Computed values

With r2SCAN, we obtain for KB<sub>2</sub>BiO<sub>6</sub> in No. 148 a mass per unit volume of 4.513 g/cm3, an average nearest-neighbor distance of 1.583 Å, a unit-cell parameter a of 4.990 Å, a unit cell dimension c of 18.72 Å and an average of the 6 shortest interatomic distances from the Bi site of 2.107 Å.